DFT results

## TaO2I in Cmcm
HSE06 results
calculated band gap: 1.52 eV

## CaYPd4Au2 in I4/mmm, wavelength: 633, thickness: 10
PBEsol, for the best-conducting or the mean polarisation results
energy of the lowest plasmon for the best-conducting or the mean polarisation: 8.52 eV